Simulation summary

formula; space group; method; calculated bandgap [eV]
orthorhombic Pd₂Ta; Immm; LAK; 0.00
monoclinic C₆H₇NO₃; P2₁/m; HSE06+D3(BJ); 4.33
monoclinic AlAgSe₂O₈; C2/m; HLE17; 3.04
triclinic ICl₃; P1̄; r²SCAN+rVV10; 2.06